The Sb$_{Mn}$ defect in manganese cobalt germanide (MnCo$_2$Ge) (Fm-3m, No. 225) (1 in every 8 substituted) was studied in PET-OMat-S (machine-learned potential), where its substitutional energy equals 2.0 eV.

Within HSE06, the (100) surface plane of intermetallic TaIrNiZn (I-4m2, No. 119) (t$_{film}$ = 5.8 Å) is found to have an electronic DOS in a window of about ±0.2 eV centered on the Fermi energy of 0.519 states/eV per atom.

A sheet of BiSb$_3$Se$_4$Te$_2$ (Cm, No. 8) (thickness of 3 layers) was studied in LDA (remark: doubtful), where its CBM depth below vacuum equals 5.1 eV.

The neutral Co$_{Ir}$ defect in intermetallic Sc$_4$IrCo$_2$ (R-3m, No. 166) (vs. pure elements, 28 atoms/cell) was studied in MACE-MPA-0 (machine-learned potential), where its formation energy equals 1.5 eV.

A neutral Se vacancy (site 2 of 4) in MgHgSe2 (P1) (32-atom cell) was studied in PBEsol, where its theoretical maximum bandgap in the neighbourhood of the Fermi energy equals 1.101 eV and its theoretical highest occupied to lowest unoccupied eigenvalue gap equals 1.101 eV.

The Sr$_{La}$ defect in Fe$_5$La$_3$O$_{12}$ garnet (1 in every 12 substituted) was studied in r²SCAN, where its net spin magnetic moment per cell equals 99 Bohr magnetons and its largest on-site spin moment equals 4.115 Bohr magnetons.

Within r²SCAN, Zr substituting for Ta in TaP (I41md) (1 in 18) is found to have a lattice constant a of 3.331 Å, a mean dopant-site bond length (CN = 6) of 2.583 Å and a volumetric strain based on volume per atom of 0.846 %.

Within HISS, the (100) surface of Ba8Ca (I4/mmm) (12.8 Å film) is found to have an electron work function of 2.3 eV.

Within PBEsol, the (110) surface plane of gold indium antimonide (AuInSb) (F-43m, No. 216) (t$_{film}$ = 7.1 Å) is found to have a theoretical band-gap energy of 0.0 eV.

Cd$_5$ZnS$_2$SeTe$_3$ (Cm, No. 8) was studied in OFR2, where its m$_e$* equals 0.09 mₑ.

Within LDA, Sn$_2$GeSi (Pm, No. 6) is found to have an electronic DOS in a window of about ±0.4 eV centered on the Fermi energy of 0.084 states/eV per atom.

Within r2SCAN+rVV10, the (110) surface plane of intermetallic CoNi$_2$Sn$_4$ (C2/m, No. 12) (t$_{film}$ = 7.6 Å) is found to have an electron work function of 4.6 eV.

The neutral P$_{Ga}$ defect (site 2 of 3) in Ga$_3$In$_3$P$_5$As (P3m1, No. 156) (periodic cell with 36 atoms) was studied in LDA, where its net spin magnetic moment per cell equals 0.000 Bohr magnetons and its largest on-site spin moment equals 0.000 Bohr magnetons.

A neutral Ba vacancy (next to 12 Ba and 2 Mg) in Ba8Mg (I4/mmm) (27-atom cell) was studied in r²SCAN, where its avg. 1NN radial relaxation around the defect (+ outward, − inward) equals -0.010 Å and its maximum host-atom displacement equals 0.305 Å.

Within HSE06, ZnMgSSe (Pm, No. 6) is found to have a theoretical maximum bandgap in the neighbourhood of the Fermi energy of 3.045 eV and a theoretical highest occupied to lowest unoccupied eigenvalue gap of 3.045 eV.

Within r²SCAN, GaAlPSb (Pm, No. 6) is found to have a density of 4.239 g/cm3, an average nearest-neighbor distance of 2.439 Å, a lattice constant a of 6.715 Å, a b of 4.092 Å, a cell length c of 7.111 Å and a β (conventional cell) of 90.18 deg.

Within r²SCAN, the neutral V$_{Cu}$ defect in calcium copper fluoride (CaCuF$_6$) (R-3, No. 148) (vs. pure elements, 32 atoms/cell) is found to have a formation energy of 8.9 eV.

The (010) surface of Cu2CdSiSe3Te (Cm) (8.2 Å film) was studied in HSE06, where its average nearest-neighbor distance equals 2.367 Å, its extent of the slab's atomic coordinates along the surface normal equals 8.186 Å and its minimum interatomic distance equals 2.210 Å.

Within SG4, a neutral In-on-Te antisite (next to 2 Bi and 4 In) in In3BiTe4 (I4/mmm) (32-atom cell) is found to have an electronic DOS in a window of about ±0.4 eV centered on the Fermi energy of 0.434 states/eV per atom.

Within r²SCAN, F substituting for O in CsRb2IrO4 (I-4m2) (1 in 16) is found to have a net spin magnetic moment per cell of 7.005 Bohr magnetons and a largest on-site spin moment of 0.785 Bohr magnetons.

Within rMS-RPBEl, the neutral V$_{Ba}$ defect (site 1 of 2) in sodium barium tantalum oxide (NaBa$_3$Ta$_2$O$_9$) (P-3m1, No. 164) (periodic cell with 30 atoms) (remark: doubtful: a reported test of magnetic order or of stability may not show what is said of it) is found to have an electronic DOS in a window of about ±0.4 eV centered on the Fermi energy of 0.573 states/eV per atom.

Within r²SCAN, K$_4$H$_3$Cl (Cmmm, No. 65) is found to have a lattice constant a of 8.319 Å, a b of 11.76 Å and a cell length c of 4.147 Å.

A sheet of PbAt$_2$ (P6$_3$mc, No. 186) (thickness of 2 layers) was studied in HSE06, where its theoretical band-gap energy equals 2.5 eV.

Within r²SCAN, the Ge$_{P}$ defect in In$_3$N$_2$P (Cc, No. 9) (1 in every 6 substituted) (remark: doubtful) is found to have a net spin magnetic moment per cell of 0.407 Bohr magnetons and a largest on-site spin moment of 0.105 Bohr magnetons.

Within HSE06, a neutral N vacancy (site 2 of 2) in Ga4N3P (Pmn21) (32-atom cell) (remark: doubtful) is found to have a theoretical maximum bandgap in the neighbourhood of the Fermi energy of 1.585 eV, a net spin magnetic moment per cell of 0.000 Bohr magnetons and a largest on-site spin moment of 0.000 Bohr magnetons.

The Mg$_{Mo}$ defect in intermetallic MoAl$_5$ (R-3c, No. 167) (1 in every 8 substituted) was studied in r2SCAN+D3(BJ)-ATM+SOC, where its substitutional energy equals 2.8 eV.

The (110) surface plane of intermetallic Sc$_5$ZrRh$_4$ (P4/mmm, No. 123) (t$_{film}$ = 6.8 Å) was studied in PBEsol, where its electron work function equals 3.9 eV.

intermetallic Ti$_2$Sn (I4/mmm, No. 139) was studied in HSE06, where its electronic DOS in a window of about ±0.4 eV centered on the Fermi energy equals 0.723 states/eV per atom.

Within r2SCAN+SOC, the (010) surface plane of cadmium zinc telluride (Cd$_4$ZnTe$_5$) (Cm, No. 8) (t$_{film}$ = 9.0 Å) (remark: doubtful: it includes the strain energy of another functional's geometry) is found to have a surface formation energy of 0.3 J/m^2.

Within r²SCAN, the (100) surface plane of yttrium palladium arsenide (YPdAs$_2$) (P4/nmm, No. 129) (t$_{film}$ = 12.0 Å) is found to have an electronic DOS in a window of about ±0.2 eV centered on the Fermi energy of 0.531 states/eV per atom.

intermetallic Ti$_2$Pd$_2$GaBi (I-42d, No. 122) was studied in r²SCAN, where its ΔE$_f$ equals -0.5 eV/atom.

The Ba$_{Cs}$ defect in cesium rubidium zinc phosphide (CsRbZn$_2$P$_2$) (P-3m1, No. 164) (1 in every 4 substituted) was studied in LDA (remark: doubtful), where its net spin magnetic moment per cell equals 0.000 Bohr magnetons and its largest on-site spin moment equals 0.000 Bohr magnetons.